Computed values

crystal & theory & remark & result \\
\hline
crystalline MoTi on amorphous HfO2 with 7 O/nm² between them & r²SCAN & a learned potential made the glass & Φ$_{m}$ of the separated electrode 5.136 eV; unrelaxed interfacial separation energy per unit area 3.553 J/m2 \\
I4/mmm Pt2Si(112) on R3m RbIO3(11-20) & r2SCAN+rVV10 & - & shortest distance across the interface 1.75 angstrom; interfacial dipole shift 1.42 eV \\
R-3m NiCl2(0001) on C2/m MnPS3(001) & r2SCAN+rVV10 with HSE06 band edges & - & valence-band edge of NiCl$_{2}$ above that of MnPS$_{3}$ -1.49 eV; conduction-band edge of NiCl$_{2}$ above that of MnPS$_{3}$ -0.24 eV \\
Ibam SiSe$_{2}$(100)/P6$_{3}$/mmc WSe$_{2}$(0001) stack & r2SCAN+rVV10 with HSE06 band edges & - & valence-band edge of SiSe$_{2}$ above that of WSe$_{2}$ -1.11 eV; conduction-band edge of SiSe$_{2}$ above that of WSe$_{2}$ 0.13 eV \\